First-principles data

When Cu6Ag4ZnCd [#38] is calculated with rMS-RPBEl (remark: doubtful: it includes the strain energy of another functional's geometry), the energy of mixing from Cu3Ag2Zn and Cu3Ag2Cd in the Cmmm structure is 5.865 meV/atom.